First-principles data

At the B2GP-PLYP-D3(BJ)//ωB97X-D3(BJ) level, the gas-phase ion-pair dissociation e⁻ + ScCl2(NiPr2) → ScCl(NiPr2)⁺ (rearranged) + Cl⁻ + e⁻ (remark: not checked against measurements) shows a 0 K thermochemical threshold energy of 7.49 eV. According to PBE0-D3(BJ)//ωB97X-D3(BJ), the reaction Sc(OAc)3(g) + e⁻ → Sc(OAc)2⁺(g) + OAc(g) + 2e⁻ (remark: not checked against measurements) has a 0 K thermochemical threshold energy of 11.06 eV. At the ωB97M-V//ωB97X-D3(BJ) level, the gas-phase dissociative ionization e⁻ + VO(OEt)3 → V(OEt)3 + O⁺ + 2 e⁻ (remark: not checked against measurements) shows a 0 K thermochemical threshold energy of 19.60 eV. At the CCSD(T)//ωB97X-D3(BJ) level, the gas-phase dissociative electron attachment e⁻ + SiEt(OMe)3 → Si(OMe)3 + C2H5⁻ (remark: not checked against measurements) shows a 0 K thermochemical threshold energy of 4.22 eV. According to CCSD(T)//ωB97X-D3(BJ), the gas-phase dissociative ionization e⁻ + AlCl2(StBu) → AlCl2 + StBu⁺ (rearranged) + 2 e⁻ (remark: not checked against measurements) has a 0 K thermochemical threshold energy of 10.34 eV. According to CCSD(T)//ωB97X-D3(BJ), the gas-phase ion-pair formation e⁻ + NiCl2(SMe2) → NiCl(SMe2)⁺ + Cl⁻ + e⁻ (remark: not checked against measurements) has a 0 K thermochemical threshold energy of 7.51 eV. According to r2SCAN-D4//ωB97X-D3(BJ), the gas-phase dissociative ionization e⁻ + MnCp(CO)(OH2) → MnCp(OH2) + CO⁺ + 2 e⁻ (remark: not checked against measurements; a ground state's spin is unsure) has a 0 K thermochemical threshold energy of 15.32 eV. At the CCSD(T)//ωB97X-D3(BJ) level, Mo(C6H6)⁻ formation through loss of neutral CO in DEA to gaseous Mo(C6H6)(CO) (remark: not checked against measurements; some of this molecule's thresholds have a large triples correction) shows a 0 K thermochemical threshold energy of 1.38 eV. According to B2GP-PLYP-D3(BJ)//ωB97X-D3(BJ), the gas-phase ion-pair formation e⁻ + LaH(NEtMe)2 → LaH(NEtMe)⁺ (rearranged) + NEtMe⁻ + e⁻ (remark: not checked against measurements) has a 0 K thermochemical threshold energy of 7.97 eV. According to r2SCAN-D4//ωB97X-D3(BJ), the gas-phase ion-pair formation e⁻ + YCl3(py) → YCl2(py)⁺ (rearranged) + Cl⁻ + e⁻ (py: pyridine) (remark: not checked against measurements) has a 0 K thermochemical threshold energy of 7.26 eV. At the ωB97M-V//ωB97X-D3(BJ) level, the gas-phase dissociative electron attachment e⁻ + AsCl2(hmds) → AsCl(hmds) + Cl⁻ (hmds: bis(trimethylsilyl)amido) (remark: not checked against measurements) shows a 0 K thermochemical threshold energy of -0.36 eV. According to B2GP-PLYP-D3(BJ)//ωB97X-D3(BJ), the gas-phase ion-pair formation e⁻ + SeH(SMe) → SeH⁻ + SMe⁺ (rearranged) + e⁻ (remark: not checked against measurements) has a 0 K thermochemical threshold energy of 8.12 eV. At the B2GP-PLYP-D3(BJ)//ωB97X-D3(BJ) level, the gas-phase dissociative ionization e⁻ + BCl2(hfac) → BCl(hfac)⁺ + Cl + 2 e⁻ (hfac: hexafluoroacetylacetonato) (remark: not checked against measurements) shows a 0 K thermochemical threshold energy of 10.45 eV. At the PBE0-D3(BJ)//ωB97X-D3(BJ) level, the gas-phase dissociative ionization e⁻ + Ti(OMe)4(SMe2) → Ti(OMe)3(SMe2) + OCH3⁺ (rearranged) + 2 e⁻ (remark: not checked against measurements) shows a 0 K thermochemical threshold energy of 11.11 eV. According to r2SCAN-D4//ωB97X-D3(BJ), the gas-phase dissociative ionization e⁻ + As(NMe2) → As + NMe2⁺ (rearranged) + 2 e⁻ (remark: not checked against measurements; a ground state's spin is unsure) has a 0 K thermochemical threshold energy of 8.14 eV. According to r2SCAN-D4//ωB97X-D3(BJ), neutral THF loss from gaseous YCl3(thf) upon electron attachment to give YCl3⁻ (thf: tetrahydrofuran) (remark: not checked against measurements) has a 0 K thermochemical threshold energy of -0.03 eV. According to PBE0-D3(BJ)//ωB97X-D3(BJ), the gas-phase ion-pair formation e⁻ + Co(NMe2) → Co⁻ + NMe2⁺ (rearranged) + e⁻ (remark: not checked against measurements; a ground state's spin is unsure; an electronic state is unsure) has a 0 K thermochemical threshold energy of 7.20 eV. According to CCSD(T)//ωB97X-D3(BJ), the gas-phase DEA reaction FeF(CO)3 + e⁻ → Fe(CO)3 + F⁻ (remark: not checked against measurements; some of this molecule's thresholds have a large triples correction; a ground state's spin is unsure; spin-contaminated) has a 0 K thermochemical threshold energy of 1.12 eV. At the CCSD(T)//ωB97X-D3(BJ) level, the gas-phase dissociative electron attachment e⁻ + MoCl(PMe3) → Mo(PMe3)⁻ (as loosely held pieces) + Cl (remark: not checked against measurements) shows a 0 K thermochemical threshold energy of 4.54 eV. At the CCSD(T)//ωB97X-D3(BJ) level, the gas-phase ion-pair formation e⁻ + GeH(NMe2)2 → GeH(NMe2)⁻ + NMe2⁺ (rearranged) + e⁻ (remark: not checked against measurements) shows a 0 K thermochemical threshold energy of 6.78 eV. According to PBE0-D3(BJ)//ωB97X-D3(BJ), the gas-phase dissociative ionization e⁻ + Co(acac)(C2H4) → Co(C2H4) + acac⁺ (rearranged) + 2 e⁻ (acac: acetylacetonato) (remark: not checked against measurements; a ground state's spin is unsure) has a 0 K thermochemical threshold energy of 13.04 eV. According to r2SCAN-D4//ωB97X-D3(BJ), the gas-phase dissociative electron attachment e⁻ + MnCp(CO)2(NH3) → Mn(CO)2(NH3)⁻ + Cp (remark: not checked against measurements; the double hybrid and the other functionals disagree; a ground state's spin is unsure) has a 0 K thermochemical threshold energy of 3.64 eV. At the CCSD(T)//ωB97X-D3(BJ) level, the gas-phase DEA reaction ReOF4 + e⁻ → ReF4 + O⁻ (remark: not checked against measurements; some of this molecule's thresholds have a large triples correction) shows a 0 K thermochemical threshold energy of 4.89 eV. According to ωB97M-V//ωB97X-D3(BJ), the gas-phase dissociative electron attachment e⁻ + CoH(cod) → Co(cod)⁻ + H (cod: 1,5-cyclooctadiene) (remark: not checked against measurements; a ground state's spin is unsure; spin-contaminated) has a 0 K thermochemical threshold energy of 2.82 eV. At the CCSD(T)//ωB97X-D3(BJ) level, the gas-phase dissociative ionization e⁻ + InMe2(iBu) → InMe2⁺ + iBu + 2 e⁻ (remark: not checked against measurements) shows a 0 K thermochemical threshold energy of 8.49 eV. According to PBE0-D3(BJ)//ωB97X-D3(BJ), the gas-phase ion-pair formation e⁻ + PdF(acac) → Pd(acac)⁺ + F⁻ + e⁻ (acac: acetylacetonato) (remark: not checked against measurements) has a 0 K thermochemical threshold energy of 7.71 eV. At the CCSD(T)//ωB97X-D3(BJ) level, the gas-phase dissociative electron attachment e⁻ + As(NMe2)3 → As(NMe2)2 + NMe2⁻ (remark: not checked against measurements) shows a 0 K thermochemical threshold energy of 2.03 eV. According to PBE0-D3(BJ)//ωB97X-D3(BJ), the gas-phase dissociative ionization e⁻ + Hf(NHtBu)(OMe)3 → Hf(OMe)3⁺ + NHtBu + 2 e⁻ (remark: not checked against measurements) has a 0 K thermochemical threshold energy of 10.12 eV. According to PBE0-D3(BJ)//ωB97X-D3(BJ), the reaction Co(CF3)(CO)3(g) + e⁻ → Co(CO)3⁺(g) + CF3(g) + 2e⁻ (remark: not checked against measurements; a ground state's spin is unsure) has a 0 K thermochemical threshold energy of 9.01 eV. At the ωB97M-V//ωB97X-D3(BJ) level, the gas-phase ion-pair formation e⁻ + TePh2 → TePh⁻ + Ph⁺ + e⁻ (remark: not checked against measurements) shows a 0 K thermochemical threshold energy of 8.70 eV. At the ωB97M-V//ωB97X-D3(BJ) level, the gas-phase dissociative ionization e⁻ + Si(GeH3)(NMe2)3 → Si(GeH3)(NMe2)2⁺ + NMe2 + 2 e⁻ (remark: not checked against measurements) shows a 0 K thermochemical threshold energy of 9.27 eV. At the B2GP-PLYP-D3(BJ)//ωB97X-D3(BJ) level, the gas-phase dissociative ionization e⁻ + Me2S → SMe⁺ (rearranged) + CH3 + 2 e⁻ (parent molecule: dimethyl sulfide) (remark: not checked against measurements) shows a 0 K thermochemical threshold energy of 10.89 eV.